Computed values

crystal; symmetry; case; functional; remark; result
monoclinic HfO2; -; vacancy–S defect pair (V_O–S_O), on the O site with 3 Hf neighbours at a mean 2.08 Å and the O site with 3 Hf neighbours at a mean 2.08 Å, net spin 1 μB at charge +3 and 0 μB at charge +2, in a metastable form at charge +3; HSE06; "it has rearranged away from the named sites; one charge is never the lowest (negative U); the carrier changes its orbital on the way; such barriers missed their lab check, and real ones can be far lower"; classical capture barrier from the configuration-coordinate curves (electron capture at charge +3) 2.36 eV
diamond cubic Si; No. 227; O–F defect pair (O_i–F_i), net spin 1 μB at charge 0 and 0 μB at charge -1, in a metastable form at charge -1; r2SCAN; "one charge is never the lowest (negative U); one charge would lose its carrier to a band; such barriers missed their lab check, and real ones can be far lower"; "classical capture barrier from the configuration-coordinate curves (electron capture at charge 0) 0.14 eV; Marcus capture barrier (electron capture at charge 0) 0.15 eV; Marcus capture barrier (hole capture at charge -1) 1.69 eV"